First-principles data

DFT-PBEsol gives Ti2WTa2C5 (R-3m) a density of states within about 0.4 eV of the Fermi level of 0.322 states/eV per atom.
r²SCAN+rVV10 gives antiperovskite Ni3ZnC a density of states within about 0.4 eV of the Fermi level of 0.677 states/eV per atom.
TM predicts that orthorhombic WAl2 (Fmmm) has a density of states within about 0.4 eV of the Fermi level of 0.798 states/eV per atom.
r²SCAN+D3(BJ) gives neutral H_i in hexagonal Ca5Mg (P-6m2) (24-atom supercell) a density of states within about 0.4 eV of the Fermi level of 1.026 states/eV per atom.
AM05 gives neutral B_i in monoclinic Ti3VC2N2 (Cm) (32-atom supercell) a density of states within about 0.4 eV of the Fermi level of 0.382 states/eV per atom.
AM05 predicts that rhombohedral Pd3Pb (R-3m) has a density of states within about 0.4 eV of the Fermi level of 0.457 states/eV per atom.
AM05 predicts that a neutral Si vacancy (site 5 of 6) in Si11C (P-4m2) (48-atom cell) has a density of states within about 0.4 eV of the Fermi level of 0.137 states/eV per atom.
SOGGA gives a neutral Zr-on-Cr antisite in ZrCrGe (P31m) (27-atom cell) a density of states within about 0.4 eV of the Fermi level of 0.690 states/eV per atom, a spin polarisation near the Fermi level of 6.46 %, a net spin moment of the cell of 13.46 μB and a largest spin moment on one atom of 2.140 μB.
DFT-r2SCAN predicts that tetragonal Sc5PtAu4 (P4/mmm) has a density of states within about 0.4 eV of the Fermi level of 0.712 states/eV per atom.
HISS gives neutral Vac_Pt (4-fold site) in tetragonal Ca2RhPt3Sn4 (P-4m2) (30-atom supercell) a density of states within about 0.4 eV of the Fermi level of 0.334 states/eV per atom.
r²SCAN+SOC gives Si_In (site 1 of 7) in monoclinic In7N3P3As (Cm) (dopant: Si, 14.3%) a density of states within about 0.4 eV of the Fermi level of 0.159 states/eV per atom.
DFT-PBEsol gives neutral Zr_In in hexagonal Zr4InSiC2 (P-6m2) (32-atom supercell) a density of states within about 0.4 eV of the Fermi level of 0.432 states/eV per atom.
DFT-PBEsol gives orthorhombic PdAu5Cu8 (Cmmm) (remark: doubtful: it relaxed to a cell whose proportions differ from the given one's by over 8%) a density of states within about 0.4 eV of the Fermi level of 0.293 states/eV per atom and an energy of mixing from Au3Cu4 and Pd3Cu4 in the I4/mmm structure of -8.405 meV/atom.
DFT-r2SCAN predicts that Lu substituting for Ti (site 3 of 3) in Ba2Ti6O13 (C2/m) (1 in 12) has a density of states within about 0.4 eV of the Fermi level of 0.306 states/eV per atom.
DFT-r2SCAN predicts that Te substituting for Se (3-fold site) in Co4InSe8 (I-4m2) (1 in 16) has a density of states within about 0.4 eV of the Fermi level of 0.515 states/eV per atom.
DFT-PBEsol predicts that monoclinic VCr2Co3Rh2 (C2/m) has a density of states within about 0.4 eV of the Fermi level of 1.167 states/eV per atom, a spin polarisation near the Fermi level of 18.48 %, a largest spin moment on one atom of 0.797 μB and an energy of mixing from VCr2Rh5 and VCr2Co5 in the I4/mmm structure of 30.69 meV/atom.
r²SCAN+D3(BJ)-ATM gives a neutral Ti vacancy in TiCu2Sb (P4/mmm) (32-atom cell) a density of states within about 0.4 eV of the Fermi level of 0.495 states/eV per atom.
DFT-r2SCAN predicts that neutral Ti_Cu in Heusler TiCu2In (32-atom supercell) has a density of states within about 0.4 eV of the Fermi level of 0.545 states/eV per atom.
BEEF-vdW predicts that trigonal Ni2AuInSb (P3m1) has a density of states within about 0.4 eV of the Fermi level of 0.475 states/eV per atom.
SG4 gives neutral H_i in cubic Cu6InO8Cl (Fm-3m) (32-atom supercell) a density of states within about 0.4 eV of the Fermi level of 0.451 states/eV per atom.
DFT-HSE06 predicts that Y5ScAl4 (P4/mmm) has a density of states within about 0.4 eV of the Fermi level of 0.548 states/eV per atom.
DFT-PBEsol gives tetragonal HgGeSb2 (I-42d) a density of states within about 0.4 eV of the Fermi level of 0.128 states/eV per atom, a shear modulus (Hill average) of 20.49 GPa, a Young's modulus (Hill average) of 53.84 GPa, an elastic constant C11 of 66.99 GPa, an elastic constant C12 of 39.23 GPa and an elastic constant C13 of 39.24 GPa.
DFT-HSE06 gives neutral Vac_In (next to 3 S and 3 Te) in trigonal In2GeSTe2 (P3m1) (24-atom supercell) a density of states within about 0.4 eV of the Fermi level of 0.192 states/eV per atom.
MS1 predicts that a neutral Ta vacancy (site 1 of 2) in HfTa2VC3 (R3m) (28-atom cell) has a density of states within about 0.4 eV of the Fermi level of 0.434 states/eV per atom.